cubic ordered InAs<sub>0.25</sub>P<sub>0.75</sub> (space group P-43m), O<sub>P</sub>, an ordered alloy | r²SCAN+rVV10 | distance from the O atom to its nearest neighbour, In (charge -1) 2.15 Å | displacement of the O atom from the lattice site (charge -1) 0.56 Å